Simulation summary

Task: estimate the r²SCAN result for oxygen on the carbon site at the undissociated screw dislocation in cubic carborundum (space group #216) (Burgers vector 1/2⟨110⟩, line along ⟨110⟩, core structure: glide set, reconstructed with a double period, one defect per 12.3 Å of line) (remark: not checked against measurements).
Answer: charge transition level ε(+2/+1) at the dislocation core, relative to the bulk VBM 0.69 eV, charge transition level ε(+1/0) at the dislocation core, relative to the bulk VBM 1.23 eV, charge transition level ε(+2/+1) in the bulk, relative to the VBM 1.43 eV and charge transition level ε(+1/0) in the bulk, relative to the VBM 1.69 eV